First-principles data

With MACE-MPA-0 (machine-learned potential), we obtain for In2Al2AsSb3 (P3m1) a shear modulus (VRH average) of 21.48 GPa, a Hill Young's modulus E$_H$ of 55.92 GPa, a c$_{11}$ of 74.49 GPa, a c$_{12}$ of 35.68 GPa, a c$_{13}$ of 26.44 GPa and a c$_{33}$ of 97.64 GPa. With SevenNet-0 (machine-learned potential), we obtain for Zn$_2$AuLaSi (Imm2, #44) a shear modulus (VRH average) of 19.06 GPa, a Hill Young's modulus E$_H$ of 53.28 GPa, a VRH Poisson's ratio of 0.398, a polycrystalline longitudinal sound velocity of 3.668 km/s, a transverse wave speed c$_T$ in a polycrystalline solid of 1.510 km/s and a Debye temperature from elastic constants of 188.5 K. Calculations on AgNi$_2$Co$_3$ (P-6m2, #187) with PET-OMat-S (machine-learned potential) yield a shear modulus (VRH average) of 66.19 GPa, a Hill Young's modulus E$_H$ of 175.4 GPa, a c$_{11}$ of 283.5 GPa, a c$_{12}$ of 137.5 GPa, a c$_{13}$ of 93.60 GPa and a c$_{33}$ of 288.3 GPa. With PET-OMAD-S (machine-learned potential), we obtain for CdNa$_2$SiSe$_4$ (I-42m, #121) a shear modulus (VRH average) of 12.93 GPa, a Hill Young's modulus E$_H$ of 33.85 GPa, a c$_{11}$ of 40.19 GPa, a c$_{12}$ of 24.57 GPa, a c$_{13}$ of 14.28 GPa and a c$_{33}$ of 86.74 GPa. With PET-MAD-S 1.6 (machine-learned potential), we obtain for Mo$_2$Ba$_4$S$_5$O$_3$ (C2/m, #12) a shear modulus (VRH average) of 41.95 GPa, a Hill Young's modulus E$_H$ of 106.7 GPa, a highest Γ-point phonon frequency of the simulation cell of 427.2 cm^-1, a VRH Poisson's ratio of 0.271, a polycrystalline longitudinal sound velocity of 4.985 km/s and a transverse wave speed c$_T$ in a polycrystalline solid of 2.793 km/s. With PET-OMat-S (machine-learned potential), we obtain for Mn$_2$VZrHf$_2$Si$_4$ (Cm, #8) a shear modulus (VRH average) of 88.71 GPa, a Hill Young's modulus E$_H$ of 224.6 GPa, a highest Γ-point phonon frequency of the simulation cell of 480.9 cm^-1, a ΔH$_{mix}$ relative to HfZrMnSi$_2$ (C2/m) and HfVMnSi$_2$ (C2/m) of 13.93 meV per atom, a VRH Poisson's ratio of 0.266 and a polycrystalline longitudinal sound velocity of 5.976 km/s. With PET-OMat-S (machine-learned potential), we obtain for IrCoGe2 (P4/mmm) a shear modulus (VRH average) of 29.51 GPa, a Hill Young's modulus E$_H$ of 83.29 GPa, a c$_{11}$ of 248.7 GPa, a c$_{12}$ of 81.48 GPa, a c$_{13}$ of 133.5 GPa and a c$_{33}$ of 218.7 GPa. With PET-OMat-S (machine-learned potential), we obtain for Nb$_3$TaAsP$_3$ (C2, #5) a shear modulus (VRH average) of 102.2 GPa, a Hill Young's modulus E$_H$ of 258.4 GPa and a VRH Poisson's ratio of 0.265. With EAM (force field), we obtain for Cu$_2$Pt$_3$Fe (Cmmm, #65) a shear modulus (VRH average) of 53.24 GPa, a Hill Young's modulus E$_H$ of 146.7 GPa, a VRH Poisson's ratio of 0.378, a polycrystalline longitudinal sound velocity of 4.042 km/s, a transverse wave speed c$_T$ in a polycrystalline solid of 1.792 km/s and a Debye temperature from elastic constants of 257.2 K. With PET-OMat-S (machine-learned potential), we obtain for CsRb4I5 (R-3m) a shear modulus (VRH average) of 4.42 GPa, a Hill Young's modulus E$_H$ of 11.38 GPa, a c$_{11}$ of 14.48 GPa, a c$_{12}$ of 5.13 GPa, a c$_{13}$ of 7.05 GPa and a c$_{33}$ of 12.44 GPa. Calculations on Ag$_3$CsTe$_2$ (C2/m, #12) with PBEsol yield a shear modulus (VRH average) of 6.80 GPa, a Hill Young's modulus E$_H$ of 17.08 GPa, a VRH Poisson's ratio of 0.256, a polycrystalline longitudinal sound velocity of 1.971 km/s, a transverse wave speed c$_T$ in a polycrystalline solid of 1.129 km/s and a Debye temperature from elastic constants of 112.2 K. Calculations on Ga$_3$InP$_3$As (Pm, #6) with PET-OMat-S (machine-learned potential) yield a shear modulus (VRH average) of 39.94 GPa, a Hill Young's modulus E$_H$ of 99.92 GPa, a VRH Poisson's ratio of 0.251, an empirical-model Hv of 6.030 GPa, a polycrystalline longitudinal sound velocity of 5.194 km/s and a transverse wave speed c$_T$ in a polycrystalline solid of 2.995 km/s. Calculations on VAg$_2$BaS$_4$ (I222, #23) with PET-OMat-S (machine-learned potential) yield a shear modulus (VRH average) of 14.60 GPa, a Hill Young's modulus E$_H$ of 38.78 GPa, a VRH Poisson's ratio of 0.328, a polycrystalline longitudinal sound velocity of 3.526 km/s, a transverse wave speed c$_T$ in a polycrystalline solid of 1.784 km/s and a Debye temperature from elastic constants of 206.2 K. With PBEsol, we obtain for ThLa$_2$CaN$_4$ (I4/mmm, #139) a shear modulus (VRH average) of 64.45 GPa, a Hill Young's modulus E$_H$ of 166.5 GPa, a c$_{11}$ of 221.2 GPa, a c$_{12}$ of 109.0 GPa, a c$_{13}$ of 90.77 GPa and a c$_{33}$ of 184.7 GPa. With MACE-MPA-0 (machine-learned potential), we obtain for Co$_4$Hf$_3$Si$_4$ (Immm, #71) a shear modulus (VRH average) of 109.1 GPa, a Hill Young's modulus E$_H$ of 276.8 GPa, a VRH Poisson's ratio of 0.269, a polycrystalline longitudinal sound velocity of 6.012 km/s, a transverse wave speed c$_T$ in a polycrystalline solid of 3.381 km/s and a Debye temperature from elastic constants of 465.0 K. With MACE-MPA-0 (machine-learned potential), we obtain for NiCu$_3$RhTa (R3m, #160) a shear modulus (VRH average) of 86.69 GPa, a Hill Young's modulus E$_H$ of 227.4 GPa, a highest Γ-point phonon frequency of the simulation cell of 350.7 cm^-1, a ΔH$_{mix}$ relative to TaRhNi$_4$ (F-43m) and TaRhCu$_4$ (F-43m) of 5.487 meV per atom, a VRH Poisson's ratio of 0.311 and a polycrystalline longitudinal sound velocity of 5.216 km/s. Calculations on Zn$_2$Sn$_2$SrBaSb$_4$ (Cm, #8) with MACE-MPA-0 (machine-learned potential) yield a shear modulus (VRH average) of 16.61 GPa, a Hill Young's modulus E$_H$ of 42.91 GPa, a highest Γ-point phonon frequency of the simulation cell of 136.8 cm^-1, a ΔH$_{mix}$ relative to BaSnZnSb$_2$ (Cmc21) and SrSnZnSb$_2$ (Cmc21) of 3.895 meV per atom, a VRH Poisson's ratio of 0.292 and a polycrystalline longitudinal sound velocity of 3.115 km/s. With PET-MAD-S 1.6 (machine-learned potential), we obtain for FrNa2Cu3P2 (R-3m) a shear modulus (VRH average) of 16.45 GPa, a Hill Young's modulus E$_H$ of 41.98 GPa, a c$_{11}$ of 55.35 GPa, a c$_{12}$ of 18.82 GPa, a c$_{13}$ of 15.81 GPa and a c$_{33}$ of 70.16 GPa. Calculations on Ag$_4$NbHf$_3$Ge$_8$ (I4mm, #107) with PET-OMat-S (machine-learned potential) yield a shear modulus (VRH average) of 44.49 GPa, a Hill Young's modulus E$_H$ of 116.6 GPa, a highest Γ-point phonon frequency of the simulation cell of 206.3 cm^-1, a ΔH$_{mix}$ relative to HfAgGe$_2$ (P4/nmm) and NbAgGe$_2$ (P4/nmm) of 5.379 meV per atom, a VRH Poisson's ratio of 0.311 and a polycrystalline longitudinal sound velocity of 4.122 km/s. Calculations on Al$_4$In$_2$P$_3$Sb$_3$ (P3m1, #156) with LDA yield a shear modulus (VRH average) of 31.12 GPa, a Hill Young's modulus E$_H$ of 79.86 GPa, a c$_{11}$ of 105.4 GPa, a c$_{12}$ of 41.35 GPa and a c$_{13}$ of 33.35 GPa. Calculations on In6Al2PtO8 (Fm-3m) with PBEsol yield a shear modulus (VRH average) of 58.16 GPa, a Hill Young's modulus E$_H$ of 153.5 GPa, a c$_{11}$ of 252.9 GPa, a c$_{12}$ of 86.09 GPa, a c$_{44}$ of 45.53 GPa and a highest Γ-point phonon frequency of the simulation cell of 616.8 cm^-1. Calculations on Al2Ga2NPAs2 (C2) with GFN1-xTB (tight binding) yield a shear modulus (VRH average) of 35.42 GPa, a Hill Young's modulus E$_H$ of 90.95 GPa, a ΔH$_{mix}$ relative to Ga$_4$NPAs$_2$ (I-42m) and Al$_4$NPAs$_2$ (I-42m) of -46.65 meV per atom, a VRH Poisson's ratio of 0.284, an empirical-model Hv of 5.349 GPa and a polycrystalline longitudinal sound velocity of 5.316 km/s. Calculations on TaCuAgLiTe$_4$ (P222, #16) with PBEsol yield a shear modulus (VRH average) of 7.92 GPa, a Hill Young's modulus E$_H$ of 20.61 GPa, a highest Γ-point phonon frequency of the simulation cell of 369.0 cm^-1, a ΔH$_{mix}$ relative to Ag$_2$CuTaTe$_4$ (P-42m) and Li$_2$CuTaTe$_4$ (P-42m) of -2.370 meV per atom, a VRH Poisson's ratio of 0.301 and a polycrystalline longitudinal sound velocity of 2.142 km/s. With PBEsol, we obtain for In$_2$SrBa$_2$As$_4$ (C2/m, #12) a shear modulus (VRH average) of 20.53 GPa, a Hill Young's modulus E$_H$ of 52.70 GPa, a VRH Poisson's ratio of 0.284, a polycrystalline longitudinal sound velocity of 3.469 km/s, a transverse wave speed c$_T$ in a polycrystalline solid of 1.907 km/s and a Debye temperature from elastic constants of 205.7 K. With PET-MAD-S 1.6+D3(BJ) (machine-learned potential), we obtain for ReMo$_3$TaS$_{10}$ (Cm, #8) a shear modulus (VRH average) of 37.61 GPa, a Hill Young's modulus E$_H$ of 91.82 GPa and a VRH Poisson's ratio of 0.221. With EAM (force field), we obtain for NiCoZr$_2$ (P2$_1$/m, #11) (remark: doubtful: it relaxed to a cell whose proportions differ from the given one's by over 8%) a shear modulus (VRH average) of 40.42 GPa, a Hill Young's modulus E$_H$ of 109.8 GPa, a VRH Poisson's ratio of 0.359, a polycrystalline longitudinal sound velocity of 4.854 km/s, a transverse wave speed c$_T$ in a polycrystalline solid of 2.279 km/s and a Debye temperature from elastic constants of 303.1 K. With PBEsol, we obtain for V$_2$ZrCaO$_8$ (I-4m2, #119) a shear modulus (VRH average) of 53.97 GPa, a Hill Young's modulus E$_H$ of 143.9 GPa, a c$_{11}$ of 254.7 GPa, a c$_{12}$ of 55.28 GPa, a c$_{13}$ of 89.64 GPa and a c$_{33}$ of 341.8 GPa. Calculations on SnGe$_3$Si$_3$ (R3m, #160) with MACE-MPA-0 (machine-learned potential) yield a shear modulus (VRH average) of 33.29 GPa, a Hill Young's modulus E$_H$ of 85.98 GPa, a c$_{11}$ of 116.2 GPa, a c$_{12}$ of 44.66 GPa, a c$_{13}$ of 42.79 GPa and a c$_{33}$ of 126.2 GPa. With PBEsol, we obtain for Zr$_3$Sr$_2$O$_8$ (C2/m, #12) a shear modulus (VRH average) of 48.30 GPa, a Hill Young's modulus E$_H$ of 127.0 GPa, a VRH Poisson's ratio of 0.315, a polycrystalline longitudinal sound velocity of 6.057 km/s, a transverse wave speed c$_T$ in a polycrystalline solid of 3.148 km/s and a Debye temperature from elastic constants of 424.2 K. With r²SCAN, we obtain for Na$_2$K$_2$SeTe (P4mm, #99) a shear modulus (VRH average) of 11.47 GPa, a Hill Young's modulus E$_H$ of 29.00 GPa, a c$_{11}$ of 39.24 GPa, a c$_{12}$ of 5.95 GPa, a c$_{13}$ of 15.11 GPa and a c$_{33}$ of 33.80 GPa. Calculations on Sc$_5$SiTe$_4$ (I4/m, #87) with PET-OMat-S (machine-learned potential) yield a shear modulus (VRH average) of 30.34 GPa, a Hill Young's modulus E$_H$ of 77.72 GPa, a c$_{11}$ of 108.0 GPa, a c$_{12}$ of 33.22 GPa, a c$_{13}$ of 25.24 GPa and a c$_{33}$ of 153.0 GPa. With SevenNet-0 (machine-learned potential), we obtain for ZnY$_3$N (Cmcm, #63) a shear modulus (VRH average) of 20.39 GPa, a Hill Young's modulus E$_H$ of 54.85 GPa, a VRH Poisson's ratio of 0.345, a polycrystalline longitudinal sound velocity of 4.013 km/s, a transverse wave speed c$_T$ in a polycrystalline solid of 1.952 km/s and a Debye temperature from elastic constants of 234.9 K.